- low-cristobalite SiO2 (101) facet carrying trimethylsilyloxy groups at 2.4/nm² and OH at 2.4/nm², O atom (in O2S; bonded to S) of reacted SO2 (turned into CH3O2S (with CH3 from the slab, on Si)), at a coverage of 0.61/nm²: HSE06 ΔSCF on r²SCAN+rVV10 geometries (remark: not checked against measurements; one of several forms of this termination; other products may be lower) core-level O 1s binding-energy shift (relative to O bonded to S in gaseous SO2) -3.85 eV